DFT results

RPBE at r2SCAN's lattice predicts that a defect pair of Si on the Ga site and N on the As site in ZB gallium monoarsenide (q = -1, point group Cs) has a d(Si–N) at the defect (64-atom host supercell, 1 k-point) of 1.736 Å.